Computed values

formula & symmetry & method & result \\
\hline
ZrSeTe & C2/m & N12 & density of states within about 0.2 eV of the Fermi level 0.160 states/eV per atom \\
zinc iridium fluoride ZnIrF6 & R-3, rhombohedral & WC & density of states within about 0.2 eV of the Fermi level 0.834 states/eV per atom; spin polarisation near the Fermi level -95.26 %; largest spin moment on one atom 0.657 μB \\
HfMoN & P4/nmm & r2SCAN meta-GGA & density of states within about 0.2 eV of the Fermi level 0.358 states/eV per atom; Drude plasma energy (mean over directions) 4.994 eV; Drude plasma energy (in the basal plane) 5.244 eV; Drude plasma energy (along c) 4.452 eV; resistivity times mean free path, ρλ (mean over directions) 12.80 10⁻¹⁶ Ω m²; resistivity times mean free path, ρλ (in the basal plane) 11.92 10⁻¹⁶ Ω m² \\
lithium platinum antimonide Li2PtSb & F-43m, cubic & HSEsol & density of states within about 0.2 eV of the Fermi level 0.251 states/eV per atom; mean Fermi velocity 9.898 10⁵ m/s \\